[DD-PBE0] N_O defect in a-In-Ga-Zn-O with a cation ratio of In:Ga:Zn = 5:1:6, O site coordinated by two Zn (1.99, 2.12 Å) and two In (2.05, 2.31 Å) in the pristine host, Fermi level at CBM, relative to ½N2 and ½O2 (remark: a learned potential made the glass; not checked against measurements, and a related check on crystals missed; a single hole may be bound too weakly; one site in one model): formation energy (charge 0) = 4.37 eV
[RPBE//rev-vdW-DF2] the reaction Al(CH3)2Cl* → Al(CH3)2* + Cl* on Al-terminated θ-CuAl2(001) precovered with 6.8 CH3 per nm², 1.46 nm² cell (remark: the surface itself rearranges; the layer rearranges into a higher form than its reference, and a lower one may exist; the saddle is mainly another motion than the bond's breaking; it binds differently on the clean surface): energy of the transition state less that on the clean surface, both relative to the gas = 2.45 eV
[HSE06 on r2SCAN geometries] amorphous In-Ga-Zn oxide (In:Ga:Zn = 2:1:2), O atom (bonded to 4 In at 2.08 to 2.46 Å), defect-free, quenched sample 1 (remark: such values missed their lab check; a learned potential made the glass): quadrupole coupling C_Q of ¹⁷O = -3.53 MHz
[HSE06 on r2SCAN geometries] amorphous In-Ga-Zn oxide (In:Ga:Zn = 2:3:1), O atom (neighbours Ga at 1.83 Å (which has 4 O), Ga at 1.84 Å (3 O), Zn at 1.96 Å (4 O); 2.39 Å from the defect) at an O vacancy (charge +1; the missing O was bonded to 2 In and 1 Ga; nearest metals Ga at 1.6 Å, In at 2.5 Å, In at 2.6 Å, Zn at 2.9 Å and Ga at 2.9 Å) (remark: a learned potential made the glass; this form is never the stable one in HSE06): net s spin on the atom (in its PAW sphere) = 0.010 electrons, net p spin on the atom (in its PAW sphere) = 0.040 electrons